Simulation summary

At the r2SCAN meta-GGA level, phi-Al10Mn3 shows a spin polarization of the current (negative for minority spin) of 0.00 %, a minimum plasma energy ħω_p over all directions of 1.98 eV, a ħω_p (largest principal component) of 2.23 eV, a resistivity scaling figure of merit ρ_0 × λ of 33.5 10⁻¹⁶ Ω m², a resistivity × electron MFP, best axis of 30.8 10⁻¹⁶ Ω m² and a product of bulk resistivity and mean free path along the least favourable axis of 40.6 10⁻¹⁶ Ω m².